Calculated properties

[hybrid DFT (HSE06)] N₆STe₂Zr₆ (P3̄1m, trigonal): formation energy per atom = -1.63 eV per atom
[DFT (r2SCAN)] Al₃AsBP₃ (Pmm2, orthorhombic): formation energy per atom = -0.45 eV per atom
[r2SCAN+SOC] C₆Hf₃Nb₂Ta (C2/m, monoclinic) (remark: doubtful: it includes the strain energy of another functional's geometry): formation energy per atom = -0.95 eV per atom
[r2SCAN+D3(BJ)-ATM] GaIn₃O₈Sr₂ (R3̄m, rhombohedral): formation energy per atom = -2.22 eV per atom
[PET-OMAD-S (machine-learned potential)] BiGaSnTe (R3m, rhombohedral) (remark: doubtful: it includes the strain energy of another functional's geometry): formation energy per atom = -0.07 eV per atom
[r2SCAN+SOC] HgTe₃Zn₂ (Cc, monoclinic) (remark: doubtful: it includes the strain energy of another functional's geometry): formation energy per atom = -0.44 eV per atom
[hybrid DFT (HSE06)] Nb3Ru4Cu (I4/mmm) (remark: doubtful: it includes the strain energy of another functional's geometry): formation energy per atom = -0.41 eV per atom
[DFT-PBEsol] In₃Ni (P4₂/mnm, tetragonal): formation energy per atom = -0.09 eV per atom
[DFT (LDA)] Ni3Al2 (Fdd2) (remark: doubtful: it includes the strain energy of another functional's geometry): formation energy per atom = -0.56 eV per atom
[hybrid DFT (HSE06)] LiSr4B3N6 (Im-3m): formation energy per atom = -1.16 eV per atom
[SevenNet-l3i5 (machine-learned potential)] F₄Nb (I4/mmm, tetragonal) (remark: doubtful: it includes the strain energy of another functional's geometry): formation energy per atom = -2.86 eV per atom
[DFT (r2SCAN)] Co₅MnZn₂ (I4/mmm, tetragonal): formation energy per atom = -0.03 eV per atom
[PET-MAD-S 1.6 (machine-learned potential)] C₃GaTa₄ (P6₃/mmc, hexagonal): formation energy per atom = -0.69 eV per atom
[OFR2] Cd₂Cu₄Se₄SnTe₄Ti (Amm2, orthorhombic) (remark: doubtful: it includes the strain energy of another functional's geometry): formation energy per atom = -0.37 eV per atom
[mBEEF] C₂N₂Nb₃Ta (P6̄m2, hexagonal) (remark: doubtful: it includes the strain energy of another functional's geometry): formation energy per atom = -0.84 eV per atom
[hybrid DFT (HSE06)] CrP₈Ti (C2, monoclinic) (remark: doubtful: it includes the strain energy of another functional's geometry): formation energy per atom = -0.35 eV per atom
[PBEsol+D3] Br₅CsInRb (Pmmm, orthorhombic): formation energy per atom = -1.79 eV per atom
[PET-OMAD-S (machine-learned potential)] HfPd₄TiZr₆ (I4mm, tetragonal): formation energy per atom = -0.49 eV per atom
[DFT-PBEsol] CuHfP₂ (P4/nmm, tetragonal): formation energy per atom = -0.79 eV per atom
[DFT (r2SCAN)] Mg6S5Se (R3): formation energy per atom = -1.63 eV per atom
[rev-vdW-DF2] Sb₂SeTe₂ (C2/m, monoclinic): formation energy per atom = -0.17 eV per atom
[r2SCAN+D3(BJ)] BaMg₂O₃ (Immm, orthorhombic) (remark: doubtful: it includes the strain energy of another functional's geometry): formation energy per atom = -2.97 eV per atom
[DFT (r2SCAN)] Al4NPAs2 (I-42m): formation energy per atom = -0.75 eV per atom
[vdW-DF3-opt2] MgYZn (P6̄2m, hexagonal) (remark: doubtful: it includes the strain energy of another functional's geometry): formation energy per atom = -0.31 eV per atom
[DFT-PBEsol] Hf₅InN₄ (C2/m, monoclinic): formation energy per atom = -1.00 eV per atom
[SG4] C₇Si₄Ti₃ (R3m, rhombohedral) (remark: doubtful: it includes the strain energy of another functional's geometry): formation energy per atom = -0.11 eV per atom
[TPSS] C₇Hf₂NbTa₄ (I4mm, tetragonal) (remark: doubtful: it includes the strain energy of another functional's geometry): formation energy per atom = -0.82 eV per atom
[DFT (r2SCAN)] Cu₂MnNi (I4/mmm, tetragonal) (remark: doubtful: it includes the strain energy of another functional's geometry): formation energy per atom = -0.08 eV per atom
[r2SCAN+rVV10] Al₂Se₃ (P3m1, trigonal): formation energy per atom = -0.98 eV per atom; vs observed: Al2Se3 (phase not stated): formation enthalpy = -135.5 kcal/mol, or -1.175 eV/atom (298 K, combustion microbomb calorimetry)
[optPBE-vdW] BaPdS2 (Cmcm): formation energy per atom = -1.39 eV per atom
[hybrid DFT (HSE06)] Ag₂SbSeTe₂ (Cmc2₁, orthorhombic) (remark: doubtful: it includes the strain energy of another functional's geometry): formation energy per atom = -0.05 eV per atom
[vdW-DF2] CdHg₂Se₂Te (Cmc2₁, orthorhombic) (remark: doubtful: it includes the strain energy of another functional's geometry): formation energy per atom = -0.09 eV per atom